Calculated properties

RPBE//rev-vdW-DF2 gives Al(iPr-amd)I adsorbed on Al-terminated θ-CuAl2(001) (iPr-amd: N,N'-diisopropylacetamidinate) (remark: the same calculation in rev-vdW-DF2 missed its lab check) an E_form (ref. Al(s), CH4(g), NH3(g), HI(g), H2(g)) of 6.97 eV.
r2SCAN+rVV10//rev-vdW-DF2 gives atomic Cu adsorbed on Cu(111) (remark: the same calculation in rev-vdW-DF2 missed its lab check) a formation energy referenced to solid Cu of 0.97 eV.
optB88-vdW//rev-vdW-DF2 predicts that atomic hydrogen adsorbed on ruthenium (0001) with iodine preadsorbed at 5.9 atoms/nm² (1.02 nm² cell) (remark: the same calculation in rev-vdW-DF2 missed its lab check on clean surfaces) has a formation energy w.r.t. H2 gas of -0.31 eV and a change in adsorption energy relative to the clean surface (positive = weaker binding) of 0.25 eV.
RPBE//rev-vdW-DF2 predicts that CCC adspecies on the Si termination of NiSi2(111) (remark: the same calculation in rev-vdW-DF2 missed its lab check) has a formation energy referenced to gas-phase CH4 and H2 of 7.45 eV.